Simulation summary

| crystal | space group | method | lowest optical phonon at the zone centre (negative if imaginary) [cm⁻¹] | mean electronic relative permittivity | long-wavelength refractive index (mean over directions) |
|---|---|---|---|---|---|
| KScIn2Br6 | R3 | GGA-PBEsol | 35.09 | 4.247 | 2.061 |